Computed values

SG4 gives rock-salt PbTe (Fm-3m) a n_e − n_o of 0.000.

MGGAC predicts that NiMoF6 (R-3, No. 148) (remark: doubtful) has a hole effective mass (harmonic mean over directions) of 7.984 m_0.